{"compound": "CdSbO₂F", "space_group": "P2₁/m", "method": "NEVPT2", "Co(II) ⁴T1(F) d–d band energy [eV]": 0.856, "energy of the ⁴T_1(⁴P) absorption band of Co²⁺ [eV]": 2.51}